Task: estimate the vdW-DF result for a neutral vanadium vacancy in ZrTi2VN4 (F222) (calculated in a cell of 32 atoms).
Answer: density of states within about 0.4 eV of the Fermi energy 0.423 states/eV per atom, near-E_F spin polarization -1.67 %, net spin magnetic moment per cell 1.082 Bohr magnetons and maximum site-projected spin moment 1.577 Bohr magnetons

Task: estimate the r2SCAN result for a (100) film of TiPd (about 11 Å thick, with Ni for the outermost Pd).
Answer: work function Φ 4.01 eV

Task: estimate the HSEsol result for Cu2CdSiSe3Te (Cm).
Answer: calculated smallest direct gap 1.308 eV

Q: What does r2SCAN-L give for Ca3FeO (Pm-3m)?
A: The density of states within about 0.4 eV of the Fermi energy is 1.276 states/eV per atom, the near-E_F spin polarization is -60.89 % and the maximum site-projected spin moment is 2.769 Bohr magnetons.

When MoTe2 (P63/mmc) is measured, the ionisation energy is 4.9 eV ((0001) face, photoemission).
Q: What does rVV10 give for an isolated sheet of MoTe2 (P-6m2) (number of layers: 4)?
A: The ionization potential (IP) is 4.92 eV.

Q: What does PET-OMat-S (machine-learned potential) give for Sc3PtGa5(10-10) surface (P-62m) (22.9 Å thin film)?
A: The γ_surf is 1.28 J/m^2.

Q: What does HSE06 give for PbAl2TiO6 (C2/c)?
A: The cell parameter a is 8.715 Å, the b-axis lattice constant is 11.09 Å, the cell length c is 6.132 Å, the crystal density is 5.012 g/cc, the ⟨d_NN⟩ is 1.879 Å and the β (conventional cell) is 115.1 °.

Task: estimate the SevenNet-0 (machine-learned potential) result for MnCo3Ni3 (P63/m).
Answer: compression modulus 156 GPa